Simulation summary

Task: estimate the r²SCAN result for LaAu5 (F-43m).
Answer: electron-phonon coupling constant λ 0.694 and electrons' mean free path at 300 K 2.987 nm

Task: estimate the r²SCAN result for orthorhombic Nb3Mo3CuAl (Pmm2) (remark: doubtful).
Answer: electron-phonon coupling constant λ 1.498 and electrons' mean free path at 300 K 1.032 nm

Task: estimate the r²SCAN result for cubic TaNbMoNi (F-43m).
Answer: electron-phonon coupling constant λ 0.993 and electrons' mean free path at 300 K 1.971 nm

Q: What does GGA-PBEsol give for CaZn2 (Fd-3m)?
A: The electron-phonon coupling constant λ is 0.463 and the electrons' mean free path at 300 K is 7.037 nm.

Q: What does r²SCAN give for Mo2SnP (Pmn21) (on the lattice of Mo2AsP)?
A: The electron-phonon coupling constant λ is 0.800 and the electrons' mean free path at 300 K is 2.512 nm.

Q: What does r²SCAN give for ZrTa2C2 (Immm)?
A: The electron-phonon coupling constant λ is 0.326 and the electrons' mean free path at 300 K is 9.528 nm.

Task: estimate the r²SCAN result for cubic Lu4NO3 (Pm-3m) (lattice fixed to that of Sc4NO3).
Answer: electron-phonon coupling constant λ 0.600 and electrons' mean free path at 300 K 7.559 nm

Task: estimate the GGA-PBEsol result for L12 VRh3.
Answer: electron-phonon coupling constant λ 0.298 and electrons' mean free path at 300 K 10.06 nm

Task: estimate the r²SCAN result for orthorhombic ZrVMo (Imma).
Answer: electron-phonon coupling constant λ 0.544 and electrons' mean free path at 300 K 3.089 nm

Q: What does r²SCAN give for NbWAl (Cmcm)?
A: The electron-phonon coupling constant λ is 0.303 and the electrons' mean free path at 300 K is 10.69 nm.

Task: estimate the GGA-PBEsol result for alpha-Ti (P63/mmc) (-0.8% uniaxial strain along [1-100]).
Answer: electron-phonon coupling constant λ 0.597 and electrons' mean free path at 300 K 2.663 nm
Measurements on unstrained Ti (hcp, P63/mmc) find an electron–phonon coupling constant of 0.38.

Q: What does GGA-PBEsol give for orthorhombic tungsten diboride (WB2) (Pmmn)?
A: The electron-phonon coupling constant λ is 0.197 and the electrons' mean free path at 300 K is 22.89 nm.

Task: estimate the r²SCAN result for monoclinic ZrTaNbSi6 (P2).
Answer: electron-phonon coupling constant λ 0.252 and electrons' mean free path at 300 K 16.33 nm

Q: What does GGA-PBEsol give for cubic RuRhGa2 (Fm-3m)?
A: The electron-phonon coupling constant λ is 0.177 and the electrons' mean free path at 300 K is 24.52 nm.

Task: estimate the r²SCAN result for orthorhombic SrZnGa (Imm2).
Answer: electron-phonon coupling constant λ 0.454 and electrons' mean free path at 300 K 5.846 nm

Q: What does r²SCAN give for CaLiAuAl (Cmc21)?
A: The electron-phonon coupling constant λ is 0.369 and the electrons' mean free path at 300 K is 8.015 nm.